Computed values

crystal	space group	system	functional	remark	result
wurtzite GaN	P63mc	S on N's site next to Sn on Ga's site, net spin 0 μB at charge +2 and 1 μB at charge +1, in a metastable form at charge +2	HSE06	the pair isn't bound at some charges	transition level above valence band (+2/+1) 2.98 eV; transition level below conduction band (+2/+1) 0.23 eV
hexagonal Pd2Si	P-62m	interstitial Ag atom (Ag_i)	PBEsol on r²SCAN geometries	not checked against measurements	solution energy (against bulk Ag) 1.05 eV
gaseous HCOCl	-	name: formyl chloride	G0W0@ωB97X-D3(BJ)//ωB97X-D3(BJ)	not checked against measurements	binding energy of occupied level 7 (counted from the highest, with levels of like energy grouped) 21.1 eV; binding energy of occupied level 8 (counted from the highest, with levels of like energy grouped) 26.6 eV; binding energy of occupied level 9 (counted from the highest, with levels of like energy grouped) 34.1 eV
inward diffusion of H at the TiN(100) surface	-	1.4 H atoms/nm², from its most stable site up to 2.15 Å deep to that 2.15 to 4.3 Å deep, no tunneling	r²SCAN+rVV10 + harmonic transition-state theory on rescaled rev-vdW-DF2 geometries and vibrations	not checked against measurements	log10 of the rate constant in s⁻¹ (200 °C) 2.1; log10 of the rate constant in s⁻¹ (300 °C) 4.0; log10 of the rate constant in s⁻¹ (400 °C) 5.4
InGaZnO4 (amorphous, surface OH: 6.9 nm⁻²)	-	band of the Ga-O stretch of OH bonded to Ga (one mode per cell) at the reacting site after the step O-Si(SiCl3)Cl2* + H2O → O-Si(SiCl3)Cl(OH)* + HCl (earlier: Si2Cl6 binds at O-H and loses Cl as HCl; SiCl3 = trichlorosilyl), 1.2 nm² cell	PBEsol	not checked against measurements; one small patch, and a learned potential made the glass; another conformer than in r2SCAN+rVV10; the product may have lower forms	infrared intensity (per cell, field normal to the surface) 65 km/mol
amorphous In-Ga-O with In:Ga = 1:1	-	O atom (bonded to 3 Ga; to 1 In and 2 Ga without the defect; 2.65 Å from the defect) at interstitial H (charge -1; as H on metal; nearest metals In at 1.7 Å, Ga at 2.7 Å, In at 2.8 Å, Ga at 2.8 Å and Ga at 3.4 Å)	r2SCAN	not checked against measurements; a learned potential made the glass; usually not the lowest form at this charge; without the cell's charged background, about 0.2 eV higher per unit of positive charge; with the core hole its sign may differ	initial-state O 1s binding-energy shift (relative to its element's mean in the defect-free film) 0.06 eV; initial-state O 1s binding-energy shift (relative to the same atom without the defect) -0.09 eV
SiO2 (amorphous, surface OH: 4.1 nm⁻²)	-	band of the twist of CH2 bonded to C and O (one mode per cell) at the reacting site after the step O-H* + SiMe3(OEt) → O-SiMe2(OEt)* + CH4, 1.5 nm² cell	PBEsol	such values missed their lab check in r2SCAN+rVV10; one small patch, and a learned potential made the glass; the product may have lower forms	harmonic wavenumber 1268 cm-1
cubic BAs	-	pair made of an interstitial H atom and Si on the As site (H_i–Si_As), charge 0, Cs symmetry, local vibrational mode: the 3rd highest of 9	r2SCAN	-	harmonic wavenumber 800 cm-1; harmonic wavenumber (64-site cell, one k-point) 793 cm-1; harmonic wavenumber (³⁰Si in place of ²⁸Si at the defect's Si) 795 cm-1
SiH3CH3* → SiH2CH3* + H* on CoSi2(111), Si-terminated, 6.3 CH2CHCH2 nm⁻² precoverage	-	1.12 nm² cell	RPBE//rev-vdW-DF2	not checked against measurements; the surface itself rearranges; the layer rearranges into a higher form than its reference, and a lower one may exist; the search may have missed a lower arrangement of the layer	reaction energy (each species adsorbed separately) 1.11 eV
amorphous In-Zn-O with In:Zn = 5:1	-	Zn atom (bonded to 4 O; to 5 O without the defect; 3.29 Å from the defect) at interstitial H (charge -1; as H on metal; nearest metals In at 1.8 Å, Zn at 1.9 Å, In at 2.8 Å, Zn at 2.9 Å and In at 2.9 Å)	r2SCAN	such values missed their lab check; a learned potential made the glass; usually not the lowest form at this charge	quadrupole coupling C_Q of ⁶⁷Zn -16.6 MHz; field-gradient asymmetry η 0.50
amorphous In-Ga oxide (In:Ga = 1:2)	-	In atom (bonded to 6 O; 3.63 Å from the defect) at an O vacancy (charge 0; the missing O was bonded to 1 In and 2 Ga; nearest metals Ga at 1.2 Å, In at 2.2 Å, Ga at 2.6 Å, Ga at 2.8 Å and Ga at 3.5 Å)	r2SCAN	such values missed their lab check, which had only other elements; a learned potential made the glass; the sign means little, as η is near 1	quadrupole coupling C_Q of ¹¹⁵In 194 MHz; field-gradient asymmetry η 0.92
amorphous In-Ga-Zn oxide (In:Ga:Zn = 3:2:1)	-	O atom (bonded to 3 In and 1 Ga; 3.44 Å from the defect) at interstitial H (charge +1; as a hydroxyl; nearest metals Zn at 2.4 Å, In at 2.6 Å, Zn at 2.8 Å, Ga at 3.2 Å and Ga at 3.4 Å)	HSE06 on r²SCAN geometries	such values missed their lab check; a learned potential made the glass	quadrupole coupling C_Q of ¹⁷O -2.46 MHz
zinc-blende SiC	-	Sc on the Si site (Sc_Si), 3C polytype, charge 0, spin 1/2, about C3v symmetry, nucleus: Sc with 4 C at 2.10 to 2.17 Å, part of the defect, 2.17 Å from the atom with the most spin	HSE06	-	net spin on the atom (in its Voronoi cell) 0.109 electrons; net s spin on the atom (in its PAW sphere) 0.004 electrons; net p spin on the atom (in its PAW sphere) 0.030 electrons; net d spin on the atom (in its PAW sphere) 0.107 electrons
Cu(111) substrate under thermal ALD cycles of [Cu(Me-amd)]2 followed by H2O2	-	doses: 10 Pa for 2 s then 100 Pa for 10 s, with 5 s purges, Me-amd: N,N'-dimethylacetamidinate	a mean-field microkinetic model on rev-vdW-DF2 (worse than guessing on published processes)	this model missed its lab check; the precursor already loosens a ligand as it lands; the model has no sink for the precursor's carbon, so any that stays limits growth; saturation is unsure, as dense layers rebuild the surface; unlimited, CVD-like growth from an endless supply of gas, with solid C favoured	net Cu growth per cycle (400 °C) 240000 atoms/nm²
monoclinic ZrO2	-	pair made of Nb on the Zr site and Mg on the Zr site (Nb_Zr–Mg_Zr), charge -2, spin 1/2, about C1 symmetry, nucleus: O with 1 Nb at 2.01 Å and 2 Zr at 2.09 to 2.14 Å, 2.01 Å from the atom with the most spin	DD-PBE0 on HSE06 geometries	-	isotropic ¹⁷O hyperfine coupling a 3.56 MHz; axial ¹⁷O hyperfine coupling b (A∥ = a + 2b) -3.31 MHz; net spin on the atom (in its Voronoi cell) 0.027 electrons
cubic CdSe	F-43m	in tension along [110], other stresses relaxed	r2SCAN	-	distance between the Cd-Se neighbours that the load stretches most (at 12.5% tensile strain) 2.729 Å; distance between the Cd-Se neighbours that the load stretches most (at 15% tensile strain) 2.749 Å; distance between the Cd-Se neighbours that the load stretches most (at 17.5% tensile strain) 2.767 Å; distance between the Cd-Se neighbours that the load stretches most (at 20% tensile strain) 2.783 Å; distance between the Cd-Se neighbours that the load stretches most (at 22.5% tensile strain) 2.798 Å
reaction AlH3(N(CH3)3)* → AlH3* + N(CH3)3* on Al-terminated θ-CuAl2(001) precovered with 6.2 I per nm²	-	1.46 nm² cell	harmonic transition-state theory on optB88-vdW//rev-vdW-DF2	the same calculation in rev-vdW-DF2 missed its lab check on clean surfaces' barriers; the layer rearranges into a higher form than its reference, and a lower one may exist; the surface itself rearranges; no saddle, and the path may rise further; may be too fast, as any rise to the separated fragments isn't counted	log10 of the forward rate constant in s⁻¹ (200 °C) 4.1; log10 of the forward rate constant in s⁻¹ (300 °C) 5.8; log10 of the forward rate constant in s⁻¹ (400 °C) 7.0
the reaction SiHCl3* → SiCl3* + H* on Co/Si-terminated CoSi(100) precovered with 1.9 (EtCp) per nm²	-	1.56 nm² cell	harmonic transition-state theory on rev-vdW-DF2	this method missed its lab check on clean surfaces' barriers; any barrier to entering the layer is left out; may be too fast, as any rise to the separated fragments isn't counted	log10 of the reaction probability per collision from the gas (300 °C, if the layer doesn't block it) -2.2
breaking of the In-O bond in a cluster model of In2O3, In(OH)F(H2O)-OIn(OH)2(H2O), by aqueous H2O2 along a pathway that preserves the latter's O-O bond	-	3 further explicit waters, etchant at 1 mol/L, a path on which the metal first binds the new group	r²SCAN-D4/SMD//B3LYP-D4	this method missed its lab check; includes the metal's uptake of water; the metal may hold too few waters; forms with a further bridge, which can be much lower, were left out	Gibbs energy of the reactant complex relative to the separated reactants (25 °C) -76.1 kJ/mol; Gibbs energy of the first transition state relative to the separated reactants (In-O forms, 25 °C) -52.4 kJ/mol; Gibbs energy of the intermediate relative to the separated reactants (with the bond whole and a new group other than water on the metal, 25 °C) -75.0 kJ/mol; Gibbs energy of the second transition state relative to the separated reactants (In-O breaks, 25 °C) -36.4 kJ/mol; Gibbs energy of the product complex relative to the separated reactants (25 °C) -50.3 kJ/mol
aqueous-phase Ga–N bond scission by HF + H3O⁺ in the GaN model cluster Ga(OH)F(H2O)-NHGa(OH)2(H2O)	-	3 further explicit waters, etchant at 1 mol/L, its parts already together, a path on which the metal first binds the new group	LC-ωPBE-D3(BJ)/SMD//B3LYP-D4	this method missed its lab check; includes the metal's uptake of water; the metal may hold too few waters; forms with a further bridge, which can be much lower, were left out	Gibbs energy of the reactant complex relative to the separated reactants (25 °C) -32.4 kJ/mol; Gibbs energy of the intermediate relative to the separated reactants (with the bond whole and a new group other than water on the metal, 25 °C) -47.7 kJ/mol; Gibbs energy of the second transition state relative to the separated reactants (Ga-N breaks and H transfer, 25 °C) 31.7 kJ/mol; Gibbs energy of the product complex relative to the separated reactants (25 °C) -78.0 kJ/mol
clean Co(0001)	-	Al atom (in C2H6Al; bonded to 2 C, and to 3 Co of the surface) of the adsorbed product of the step AlMe3 → AlMe2* + Me*, coverage 1.19 per nm²	r²SCAN+rVV10	the product may have lower forms	shortest bond length Al-C 1.97 Å; longest bond length Al-C 1.98 Å; shortest bond length Al-Co (to the surface) 2.54 Å; longest bond length Al-Co (to the surface) 2.69 Å; height above the adsorbate-free surface's top heavy atom 2.2 Å
cubic ZrN	Fm-3m	interstitial Cd atom (Cd_i)	r2SCAN	not checked against measurements; it pushes an atom of N off its site	solution energy (against bulk Cd) 11.60 eV
otherwise clean Si0.5Ge0.5(001)-2×1, strained to the lattice of Si (−2.0%)	-	reaction SiHCl* → SiCl* + H* (decomposition of an adsorbed fragment; the group's H moves to a surface Ge atom that is bonded to its site) bridging neighbouring atoms of two dimers in one row (Si and Si), 2.36 nm² cell	HSE06-D3(BJ)//r²SCAN+rVV10	r2SCAN+rVV10 missed its lab check on barriers; one random arrangement of the alloy; the reference surface relaxed to a lower form	activation barrier 1.08 eV; reverse barrier 0.75 eV
HfZrO4	Pc	Ta on the Hf site (Ta_Hf), net spin 0 μB at charge -3 and 1 μB at charge -4	HISS	the carrier changes its orbital on the way; from an extrapolated curve; such barriers missed their lab check, and real ones can be far lower	classical capture barrier from the configuration-coordinate curves (electron capture at charge -3) 0.14 eV